Computed values

Calculations on an additional Br atom in a-TaN (in one cell, at the highest saddle of the easiest endless path, with nearby atoms Ta 2.48, N 2.55, Ta 2.56, Ta 2.68, Ta 2.77, Ta 2.79, Ta 2.79, Ta 3.07 Å away, without zero-point energy) with PBEsol on rescaled r²SCAN geometries (remark: not checked against measurements; a cell of the glass isn't fully settled; the settled glass's own saddles weren't calculated, which makes the barrier unsure; a most stable site has a host atom moved to another place, and a lower one may have been missed; for H in metallic glasses such barriers are mostly above the measured ones; a learned potential made the glass) yield an activation energy of diffusion of 3.88 eV.
With HISS, we obtain for an O vacancy with 2 neighbouring Y substituted for 2 Hf, in the near-interface region of the monoclinic HfO₂(001)/amorphous SiO₂ stack (located in the monoclinic-phase HfO₂, 0.7 Å off interface #1) (remark: one site in one model; shallow levels aren't counted) a stable charge with the Fermi level at the VBM of monoclinic HfO2 of 0.00 e and a stable charge with the Fermi level at the CBM of monoclinic HfO2 of -1 e.
Calculations on the aqueous cleavage of the Al-Sb bond of Al(OH)2(H2O)-SbH2 (a cluster model of AlSb) by HCl (3 further explicit waters, etchant at 1 mol/L, its parts already together, a path on which the metal first binds the new group) with r²SCAN-D4/SMD//B3LYP-D4 (remark: this method missed its lab check; the change with temperature is unreliable; the metal has fewer neighbors than in many solids, so may react far more easily than its film; the metal may hold too few waters; ωB97M-V's barriers on metals are below measured ones) yield a log10 of the Eyring rate per bond in s⁻¹ (80 °C, 1 mol/L of preassociated etchant) of 7.3.
Calculations on the reaction Rh(EtCp)(cod)* → Rh(cod)* + (EtCp)* on Rh(211) precovered with 1.1 (EtCp) per nm² (1.78 nm² cell, cod: 1,5-cyclooctadiene) with optB88-vdW//rev-vdW-DF2 (remark: the same calculation in rev-vdW-DF2 missed its lab check on clean surfaces' barriers) yield an energy of the transition state relative to the gas-phase reactant of -2.44 eV.
Calculations on Al(N(CH₃)₂)Cl₂/RuAl(110) (Al/Ru-terminated) with optB88-vdW//rev-vdW-DF2 (remark: the same calculation in rev-vdW-DF2 missed its lab check) yield an adsorption energy (negative if bound) of -2.60 eV and a formation energy (against Al(s), CH4(g), NH3(g), HCl(g) and H2(g)) of -3.44 eV.
With DFT (LDA), we obtain for Sr-doped, O-deficient tetragonal Hf₀.₅Zr₀.₅O₂ (P42/nmc) with Sr on 3.12% of cation sites and compensating vacancies on 1.56% of O sites (epitaxially strained to the (001) plane of the polar phase at -1% biaxial strain, in its own lowest-energy orientation, single Zr₁₆Hf₁₅SrO₆₃ SQS) (remark: the same calculation in r2SCAN+rVV10 missed its lab check) an energy relative to the polar Pca21 film of 27.4 meV per formula unit.
Calculations on a Si dangling bond with mixed back-bonding (two O, one Si) near SiO₂-covered Si(110) (1.4 Å into the amorphous SiO2 from interface 1, total charge 0, reaction: Si-H + HCl → Si-Cl + H2) with HISS (remark: one path at one site in one model; not checked against measurements) yield a forward barrier of 1.47 eV.
With r²SCAN+rVV10//rev-vdW-DF2, we obtain for adsorbed SiH₂Cl on the mixed Ru/Si-terminated (110) surface of CsCl-type RuSi with a precoverage of 14.4 Si atoms per nm² (surface cell area 0.97 nm²) (remark: the same calculation in rev-vdW-DF2 missed its lab check on clean surfaces; the surface itself rearranges) a formation energy (against SiH4(g), HCl(g) and H2(g)) of -1.21 eV and a change in adsorption energy from the clean surface (positive if weaker) of 1.17 eV.
With r²SCAN+rVV10, we obtain for a 3-atom Re cluster on Al(111) (lowest form found, unreacted with the surface) (remark: this method missed its lab check; rests on an intact structure that is metastable against reacting with the surface) a binding energy per atom against isolated adatoms (positive if bound) of 1.27 eV, an energy to detach one atom as an isolated adatom of 1.92 eV, an energy per atom relative to the bulk metal of 2.57 eV and a binding energy per atom against free atoms (positive if bound) of 5.39 eV.
Calculations on an O atom (bonded to 1 Ga and 2 Zn at 1.84 to 1.90 Å) in amorphous oxide of Ga and Zn in the atomic ratio 1:2 (quenched sample no. 3, free of defects) with HSE06 on r²SCAN geometries (remark: such values missed their lab check; a learned potential made the glass) yield a quadrupole coupling C_Q of ¹⁷O of 5.44 MHz.
Calculations on the second transition state in the aqueous cleavage of the Si-C bond of Si(OH)F2-CH2SiH3 (a cluster model of SiC or SiCO) by HF with H3O⁺ (3 further explicit waters, etchant at 1 mol/L, its parts already together, associative path; at this point: Si-O forms, Si-C breaks and H transfer) with B3LYP-D4/C-PCM yield a Si-C distance (bond to the leaving group) of 2.005 Å, a magnitude of the imaginary frequency of 224 cm-1, a Si-O distance (forming bond) of 3.195 Å and an angle between the forming bond and the bond to the leaving group of 59 degrees.
Calculations on an O atom (bonded to 2 In, 1 Ga and 1 Zn at 1.82 to 2.53 Å) in amorphous In-Ga-Zn oxide (In:Ga:Zn = 2:1:2) (defect-free, quenched sample 5) with DFT (r2SCAN) (remark: such values missed their lab check; a learned potential made the glass) yield a quadrupole coupling C_Q of ¹⁷O of 2.83 MHz and a field-gradient asymmetry η of 0.15.